DFT results

Q: What does HSE06-D3(BJ)//r²SCAN+rVV10 give for the reaction ZnEt2 → ZnEt* + Et* (dissociative adsorption) on bare Ge(100), with buckled dimers (p(2×2)) (1.28 nm² cell) (remark: not checked against measurements)?
A: The adsorption energy before reaction, E(adsorbed) − E(separated) is -0.91 eV, the energy of the product relative to the separated reactants is -2.46 eV and the ΔE_rxn from the separated reactants to the product, at the most favourable site found is -2.53 eV.

Task: estimate the RPBE//r²SCAN+rVV10 result for the etch step (*Si)2(*SiBr)SiBr + H2O(g) → (*Si)2SiBr(OH) + *SiHBr (H2O breaking the Si-Si dimer bond) on bromine-passivated Si(100)-2×1 surface with one bromine atom on each dimer atom (in-plane cell area of 1.18 nm²) (remark: not checked against measurements).
Answer: E_ads = E(surface + reactant) − E(surface) − E(reactant) 0.41 eV

Q: What does HSE06-D3(BJ)//r²SCAN+rVV10 give for the reaction O-H* + TiCp(OMe)3 → O-Ti(C5H5)(OMe)2* + MeOH (first ligand exchange) on hydroxylated anatase TiO2(001), with 4.7 terminal OH per nm² (1.28 nm² cell) (remark: not checked against measurements)?
A: The adsorption energy before reaction, E(adsorbed) − E(separated) is -1.32 eV, the ΔE_rxn from the separated reactants to the separated products is -0.75 eV, the energy of the separated products relative to the separated reactants, at the best site found is -1.06 eV, the energy change from separated reactants to products still adsorbed on the surface is -1.06 eV and the desorption energy of the gas-phase product is 0.30 eV.

Q: What does RPBE//r²SCAN+rVV10 give for the reaction O-H* + AlCl3 → O-AlCl2* + HCl (first ligand exchange) on hydroxylated monoclinic HfO2(001), with 7.6 bridging OH per nm² (1.06 nm² cell) (remark: not checked against measurements)?
A: The adsorption energy before reaction, E(adsorbed) − E(separated) is -1.17 eV, the ΔE_rxn from the separated reactants to the separated products is -0.99 eV, the energy of the separated products relative to the separated reactants, at the best site found is -1.33 eV, the energy change from separated reactants to products still adsorbed on the surface is -0.90 eV and the desorption energy of the gas-phase product is -0.09 eV.

Task: estimate the HSE06-D3(BJ)//r²SCAN+rVV10 result for the reaction AsH2C(CH3)3(g) → AsHC(CH3)3* + H* (dissociative adsorption; AsHC(CH3)3 goes to the In atom and H to the Sb atom) at two bonded surface atoms (bare In and bare Sb) on unpassivated clean InSb(110) surface (surface supercell of 1.80 nm²) (remark: not checked against measurements).
Answer: adsorption energy before reaction, E(adsorbed) − E(separated) -1.15 eV and energy of the product relative to the separated reactants -0.80 eV

Q: What does HSE06-D3(BJ)//r²SCAN+rVV10 give for the reaction O-H* + Ta(OEt)5 → O-Ta(OEt)4* + EtOH (first ligand exchange) on α-cristobalite SiO2(101) with 4.9 single silanols per nm² (1.63 nm² cell) (remark: not checked against measurements)?
A: The E(pre-reaction complex) − E(surface) − E(gas-phase reactant) is -1.64 eV, the ΔE_rxn (separated reactants → separated products) is -1.08 eV, the E(separated products) − E(separated reactants) at the best site found is -1.49 eV, the relative energy of the adsorbed product state before desorption (separated reactants = 0) is -2.09 eV and the E_des of the gas-phase product is 1.01 eV.

Task: estimate the ωB97M-V//r²SCAN+rVV10 result for the ligand transfer F* + BCl3 → Cl* + BFCl2, which hands Cl to a top Hf atom (originally bonded to 6 F) on amorphous HfOF2 (cell area 1.39 nm²) (remark: not checked against measurements; one site of one small amorphous model).
Answer: E_ads of the reactant prior to reaction (more negative = stronger binding) -0.72 eV, ΔE_rxn (separated reactants → separated products) -0.36 eV, reaction energy with products still adsorbed, relative to the separated reactants -0.72 eV and desorption energy of the volatile product 0.35 eV

Task: estimate the HSE06-D3(BJ)//r²SCAN+rVV10 result for the ligand transfer F* + SiCl(CH3)3 → Cl* + SiF(CH3)3, which hands Cl to a top Ga atom (originally bonded to 5 F) on 5-coordinated surface site of GaF3 (01-12) (cell area 2.01 nm²) (remark: not checked against measurements).
Answer: E_ads of the reactant prior to reaction (more negative = stronger binding) -1.13 eV and reaction energy with products still adsorbed, relative to the separated reactants -1.38 eV